DFT results

- hexagonal AgAl in P6̄m2, (112̄0)-oriented surface, 10.4 Å thick: LDA (VWN) (remark: doubtful: it includes the strain energy of another functional's geometry) surface energy 1.07 J/m²
- tetragonal SrEuGe₄ in I4̄m2: PET-OMat-S (machine-learned potential) bulk modulus 44 GPa
- red HgI₂, ultrathin sheet, number of layers: 1: MACE-MPA-0+D3(BJ) (machine-learned potential) cleavage energy 0.21 J/m²
- cubic Al₃InP₄ in P4̄3m: GFN1-xTB (tight binding) bulk modulus 70 GPa
- cubic AlN in Fm3̄m, (001)-oriented surface, 6.1 Å thick: PBE ionization energy 4.85 eV; vs expt.: AlN (P63mc): ionisation energy = 9.5 eV (air-exposed epitaxial film, unchanged after sputter and anneal, synchrotron ARUPS)
- LuReNiAl in F-43m: PBEsol density of states within about 0.2 eV of the Fermi level 0.803 states/eV per atom, mean Fermi velocity 3.963 10⁵ m/s, shear modulus (Hill average) 46.90 GPa, Young's modulus (Hill average) 127.7 GPa, elastic constant C11 199.9 GPa, elastic constant C12 130.2 GPa
- orthorhombic Y₂Sc₃In₃N₈ in Cmm2: PBE (remark: doubtful) static dielectric constant 70.5
- WMoS2Se2 in P3m1, neutral Se vacancy (site 2 of 4), 36-atom cell, from the pure elements: PET-OMat-S (machine-learned potential) (remark: doubtful: it includes the strain energy of another functional's geometry) formation energy 2.54 eV